DFT results

At the DFT-PBEsol level, zincblende GaSb (F-43m) (+1% axial strain in the [001] direction) shows a polycrystalline transverse sound velocity of 2.354 km/s and a θD from elastic constants of 254.3 K. Experimentally, unstrained GaSb (F-43m) has a transverse speed of sound of 2.52 km/s. Experimentally, unstrained GaSb (zincblende, F-43m) has a Debye temperature of 274 K (200 K, calorimetric).